Computed values

| crystal | method | remark | topmost occupied level with respect to the bulk VBM [eV] | lowest unoccupied state relative to the bulk CB minimum [eV] |
|---|---|---|---|---|
| rock-salt MgO Σ3 (771)/(113)[1-10] asymmetric tilt grain boundary | DFT-PBEsol | from thin grains and few k-points, so it can be tenths of an eV off; the two grains' band edges are offset, which narrows the gap | 0.63 | -1.03 |
| the (111) twin boundary in β-Ga2O3 | DFT-r2SCAN | from thin grains and few k-points, so it can be tenths of an eV off; the two grains' band edges are offset, which narrows the gap | -0.03 | -0.14 |
| the (102) twin boundary in monoclinic HfO2 | DFT-PBEsol | from thin grains and few k-points, so it can be tenths of an eV off | -0.03 | 0.13 |
| Σ29 (423)[11-2] symmetric tilt grain boundary in diamond-cubic Si | DFT-PBEsol | from thin grains and few k-points, so it can be tenths of an eV off | -0.09 | 0.26 |
| the (-111) twin boundary in monoclinic ZrO2 | DFT-r2SCAN | from thin grains and few k-points, so it can be tenths of an eV off; the two grains' band edges are offset, which narrows the gap; may depend on the cell's size | 0.01 | 0.10 |
| the Σ3 (55-7)/(-1-13)[1-10] asymmetric tilt grain boundary in diamond-cubic C | DFT-PBEsol | from thin grains and few k-points, so it can be tenths of an eV off; a lower structure may exist; may depend on the cell's size | -0.29 | -0.17 |